First-principles data

Task: estimate the LDA on r2SCAN+rVV10 geometries result for a freestanding ZrO2 membrane with (111) faces and 6 cation layers, derived from the polar oIII polymorph (Pca2_1) (polar axis c, with 1 × (OH⁻ added on the positive face and H⁺ added on the negative face), doped with 2 Al for Zr and 1 O vacancy per 46 Å² cell, dopants in the outermost cation layer at the polarization's positive face) (remark: the same calculation in r2SCAN+rVV10 missed its lab check; includes a lasting rearrangement of the host).
Answer: segregation energy relative to the film center (negative = favorable) -0.777 eV per Al

Q: What does one-shot HSE06 on r2SCAN+rVV10 orbitals and geometries give for an unsupported (110) slab of rutile GeO2 (space group P42/mnm) containing 6 cation layers (2×1 cell, bare, doped with 2 Al for Ge and 1 O vacancy per 36 Å² cell, dopants in the second cation layer) (remark: the same calculation in r2SCAN+rVV10 missed its lab check)?
A: The segregation energy relative to the film center (negative = favorable) is -0.181 eV per Al.

Q: What does PBEsol on r2SCAN+rVV10 geometries give for a substrate-free HfO2 film 6 cation layers thick, cut parallel to the (111) plane of the monoclinic P21/c crystal (bare, doped with 1 Al for Hf and 1 interstitial H per 49 Å² cell, dopants in the outermost cation layer) (remark: the same calculation in r2SCAN+rVV10 missed its lab check)?
A: The segregation energy relative to the film center (negative = favorable) is -0.996 eV per Al.

Task: estimate the PBEsol on r2SCAN+rVV10 geometries result for a freestanding anatase-phase (I41/amd) TiO2 nanosheet with (101) faces and 6 cation layers (2×1 cell, bare, doped with 1 Al for Ti and 1 F for O per 39 Å² cell, dopants in the outermost cation layer) (remark: the same calculation in r2SCAN+rVV10 missed its lab check).
Answer: segregation energy relative to the film center (negative = favorable) -0.184 eV per Al